Q: What does DD-r2SCANH give for Ca1 F6 Ni1 in #148?
A: The DD-r2SCANH minimum direct gap minus fundamental gap is 0.07 eV.

Task: estimate the DD-r2SCANH with spin-orbit coupling result for Hf1 O6 Si1 Sr2 in #225.
Answer: DD-r2SCANH minimum direct gap minus fundamental gap 0.00 eV

Task: estimate the DD-r2SCANH result for rock-salt KCl in Fm-3m.
Answer: DD-r2SCANH minimum direct gap minus fundamental gap 0.00 eV

Task: estimate the DD-r2SCANH result for Li4 O12 Ti5 in #15.
Answer: DD-r2SCANH minimum direct gap minus fundamental gap 0.08 eV

Task: estimate the DD-r2SCANH with spin-orbit coupling result for Li2ZnAl2O5 in C2/m.
Answer: DD-r2SCANH minimum direct gap minus fundamental gap 0.08 eV

Q: What does DD-r2SCANH with spin-orbit coupling give for Cu2GeI4 in C2/m?
A: The DD-r2SCANH minimum direct gap minus fundamental gap is 0.00 eV.

Q: What does DD-r2SCANH with spin-orbit coupling give for ordered Mg<sub>0.5</sub>Zn<sub>0.5</sub>O in #123?
A: The DD-r2SCANH minimum direct gap minus fundamental gap is 1.22 eV.

Task: estimate the DD-r2SCANH with spin-orbit coupling result for Cd1 Cl4 Tl2 in #15.
Answer: DD-r2SCANH minimum direct gap minus fundamental gap 0.00 eV

Q: What does DD-r2SCANH with spin-orbit coupling give for Be1 K4 O4 Zn1 in #23?
A: The DD-r2SCANH minimum direct gap minus fundamental gap is 0.18 eV.

Task: estimate the DD-r2SCANH with spin-orbit coupling result for yttrium oxysulfate (Y<sub>2</sub>O<sub>2</sub>(SO<sub>4</sub>)) in #15.
Answer: DD-r2SCANH minimum direct gap minus fundamental gap 0.06 eV

Task: estimate the DD-r2SCANH with spin-orbit coupling result for TlCl3 in R-3c.
Answer: DD-r2SCANH minimum direct gap minus fundamental gap 0.01 eV

Q: What does DD-r2SCANH with spin-orbit coupling give for Cu1 Li1 O2 in #12?
A: The DD-r2SCANH minimum direct gap minus fundamental gap is 0.47 eV.

Q: What does DD-r2SCANH with spin-orbit coupling give for glaserite-type Na<sub>2</sub>BaMg(PO<sub>4</sub>)<sub>2</sub> in #164?
A: The DD-r2SCANH minimum direct gap minus fundamental gap is 0.04 eV.

Q: What does DD-r2SCANH with spin-orbit coupling give for Mo3 O2 S6 in #150?
A: The DD-r2SCANH minimum direct gap minus fundamental gap is 0.00 eV.

Task: estimate the DD-r2SCANH with spin-orbit coupling result for Cu3 Na1 Se4 Ti1 in #215.
Answer: DD-r2SCANH minimum direct gap minus fundamental gap 0.42 eV

Task: estimate the DD-r2SCANH with spin-orbit coupling result for LaSF in P4/nmm.
Answer: DD-r2SCANH minimum direct gap minus fundamental gap 0.00 eV

Task: estimate the DD-r2SCANH with spin-orbit coupling result for lithium zinc silicate (Li<sub>2</sub>ZnSiO<sub>4</sub>) in #7.
Answer: DD-r2SCANH minimum direct gap minus fundamental gap 0.15 eV

Task: estimate the DD-r2SCANH with spin-orbit coupling result for Ba2 Bi1 O6 Sb1 in #148.
Answer: DD-r2SCANH minimum direct gap minus fundamental gap 1.12 eV

Q: What does DD-r2SCANH give for Al2Si2O5(OH)4 in P1?
A: The DD-r2SCANH minimum direct gap minus fundamental gap is 0.09 eV.

Task: estimate the DD-r2SCANH with spin-orbit coupling result for Ag1 K1 O1 in #139.
Answer: DD-r2SCANH minimum direct gap minus fundamental gap 0.03 eV

Q: What does DD-r2SCANH give for CA6 (CaAl<sub>12</sub>O<sub>19</sub>) in #194?
A: The DD-r2SCANH minimum direct gap minus fundamental gap is 0.00 eV.

Task: estimate the DD-r2SCANH with spin-orbit coupling result for B1 O4 Pa1 in #141.
Answer: DD-r2SCANH minimum direct gap minus fundamental gap 0.07 eV

Task: estimate the DD-r2SCANH with spin-orbit coupling result for Cs3 F4 H2 I1 in #38.
Answer: DD-r2SCANH minimum direct gap minus fundamental gap 0.00 eV

Task: estimate the DD-r2SCANH result for potassium fluorotitanate (K<sub>2</sub>TiF<sub>6</sub>) in #164.
Answer: DD-r2SCANH minimum direct gap minus fundamental gap 0.00 eV

Task: estimate the DD-r2SCANH with spin-orbit coupling result for Li2HfO3 in C2/c.
Answer: DD-r2SCANH minimum direct gap minus fundamental gap 0.12 eV

Task: estimate the DD-r2SCANH with spin-orbit coupling result for MgW2S7 in C2.
Answer: DD-r2SCANH minimum direct gap minus fundamental gap 0.05 eV

Task: estimate the DD-r2SCANH with spin-orbit coupling result for Li2WO4 in Fd-3m.
Answer: DD-r2SCANH minimum direct gap minus fundamental gap 0.03 eV

Q: What does DD-r2SCANH with spin-orbit coupling give for strontium fluoroiodide (SrIF) in #129?
A: The DD-r2SCANH minimum direct gap minus fundamental gap is 0.00 eV.

Task: estimate the DD-r2SCANH with spin-orbit coupling result for As1 O5 Ta1 in #29.
Answer: DD-r2SCANH minimum direct gap minus fundamental gap 0.00 eV

Q: What does DD-r2SCANH with spin-orbit coupling give for K3NaMo2O8 in C2/c?
A: The DD-r2SCANH minimum direct gap minus fundamental gap is 0.02 eV.

Q: What does DD-r2SCANH with spin-orbit coupling give for spinel ZnSc<sub>2</sub>O<sub>4</sub>?
A: The DD-r2SCANH minimum direct gap minus fundamental gap is 0.00 eV.

Q: What does DD-r2SCANH give for BN in P-6m2?
A: The DD-r2SCANH minimum direct gap minus fundamental gap is 0.28 eV.